PBEsol+DMFT run on Co3Ni (R-3m), (11-20) surface, 3.7 Å film finished: largest lasting moment of a d shell in the paramagnet = 1.425 μB, largest instantaneous moment of a d shell = 1.819 μB, mass enhancement of the quasiparticles = 3.594
PBEsol+DMFT run on orthorhombic FeCo4Pt5 (Pmmm, #47), (110)-oriented surface, t_film = 4.3 Å finished: largest lasting moment of a d shell in the paramagnet = 2.965 μB, largest instantaneous moment of a d shell = 3.091 μB
PBEsol+DMFT run on tetragonal Ti3Au5 (P4/mmm, #123), substitutional Nb impurity at the Ti site (Nb_Ti) (next to 10 Au), 16.7% Nb-doped finished: largest lasting moment of a d shell in the paramagnet = 0.507 μB, largest instantaneous moment of a d shell = 1.830 μB
PBEsol+DMFT run on tetragonal V3Te2 (I4/mmm, #139), substitutional P impurity at the Te site (P_Te), 1 out of 10 finished: largest lasting moment of a d shell in the paramagnet = 0.264 μB, largest instantaneous moment of a d shell = 1.940 μB
PBEsol+DMFT run on Fe2Co2PtNi (P-3m1), (10-10) surface, 3.5 Å film finished: largest lasting moment of a d shell in the paramagnet = 2.807 μB, largest instantaneous moment of a d shell = 2.942 μB
PBEsol+DMFT run on Pt5NiGeSi2 (Amm2), (010) surface, 5.8 Å film finished: largest lasting moment of a d shell in the paramagnet = 0.106 μB, largest instantaneous moment of a d shell = 0.997 μB, mass enhancement of the quasiparticles = 1.138
PBEsol+DMFT run on monoclinic K2NbCl2Br4 (C2/m, #12), (110)-oriented surface, t_film = 11.7 Å finished: largest lasting moment of a d shell in the paramagnet = 0.942 μB, largest instantaneous moment of a d shell = 1.638 μB
PBEsol+DMFT run on orthorhombic Nb5Fe (Cmmm, #65) finished: largest lasting moment of a d shell in the paramagnet = 0.392 μB, largest instantaneous moment of a d shell = 1.851 μB, mass enhancement of the quasiparticles = 1.243
PBEsol+DMFT run on monoclinic ordered In0.5Ga0.5VO4 (P2, #3) finished: largest lasting moment of a d shell in the paramagnet = 0.033 μB, largest instantaneous moment of a d shell = 1.456 μB
PBEsol+DMFT run on tau-MnAl (P4/mmm, #123), substitutional W impurity at the Mn site (W_Mn), 1 out of 16 finished: largest lasting moment of a d shell in the paramagnet = 2.803 μB, largest instantaneous moment of a d shell = 3.121 μB
PBEsol+DMFT run on tetragonal Cu2InMnSe4 (I-42m, #121), substitutional Ni impurity at the Mn site (Ni_Mn), 1 out of 4 finished: largest lasting moment of a d shell in the paramagnet = 4.411 μB, largest instantaneous moment of a d shell = 4.467 μB
PBEsol+DMFT run on rhombohedral Fe3Te4 (R-3, #148), substitutional S impurity at the Te site (S_Te) (3-fold site), 1 out of 16 finished: largest lasting moment of a d shell in the paramagnet = 1.618 μB, largest instantaneous moment of a d shell = 2.291 μB
PBEsol+DMFT run on rhombohedral Mn3Si (R-3m, #166) finished: largest lasting moment of a d shell in the paramagnet = 2.063 μB, largest instantaneous moment of a d shell = 2.707 μB
PBEsol+DMFT run on hexagonal Mg2NiSi (P6_3/mmc, #194) finished: largest lasting moment of a d shell in the paramagnet = 0.036 μB, largest instantaneous moment of a d shell = 0.915 μB, mass enhancement of the quasiparticles = 1.075
PBEsol+DMFT run on rhombohedral TiIr3O8 (R-3, #148) finished: largest lasting moment of a d shell in the paramagnet = 0.000 μB, largest instantaneous moment of a d shell = 1.152 μB
PBEsol+DMFT run on FeBiO4 (I41md), neutral Bi-on-Fe antisite, 36-atom cell finished: largest lasting moment of a d shell in the paramagnet = 4.549 μB, largest instantaneous moment of a d shell = 4.600 μB
PBEsol+DMFT run on MnNi2, (001) film, about 11 Å thick ({100} on the underlying cubic axes) finished: largest lasting moment of a d shell in the paramagnet = 3.834 μB, largest instantaneous moment of a d shell = 3.930 μB
PBEsol+DMFT run on rhombohedral Hf2MoFe3 (R-3m, #166), neutral Hf on the Fe site (Hf_Fe), supercell of 24 atoms (remark: not the ground state) finished: largest lasting moment of a d shell in the paramagnet = 0.747 μB, largest instantaneous moment of a d shell = 1.957 μB
PBEsol+DMFT run on cubic Sc3MnS4 (Pm-3m, #221) finished: largest lasting moment of a d shell in the paramagnet = 3.935 μB, largest instantaneous moment of a d shell = 3.998 μB
PBEsol+DMFT run on tetragonal Sc3Co2Ga (P4/mmm, #123) finished: largest lasting moment of a d shell in the paramagnet = 0.281 μB, largest instantaneous moment of a d shell = 1.434 μB
PBEsol+DMFT run on Mn4CrO8 (C2/m), Ni substituting for Mn (site 2 of 3), 1 in 8 (remark: not the ground state) finished: largest lasting moment of a d shell in the paramagnet = 4.790 μB, largest instantaneous moment of a d shell = 4.812 μB
PBEsol+DMFT run on orthorhombic Ca2CoC2N2 (Ibam, #72) finished: largest lasting moment of a d shell in the paramagnet = 0.137 μB, largest instantaneous moment of a d shell = 1.312 μB
PBEsol+DMFT run on monoclinic CoCuAl (P2_1/m, #11) finished: largest lasting moment of a d shell in the paramagnet = 0.892 μB, largest instantaneous moment of a d shell = 1.567 μB, mass enhancement of the quasiparticles = 2.875
PBEsol+DMFT run on Ni3Pt (P63/mmc) finished: largest lasting moment of a d shell in the paramagnet = 0.360 μB, largest instantaneous moment of a d shell = 1.060 μB, mass enhancement of the quasiparticles = 2.093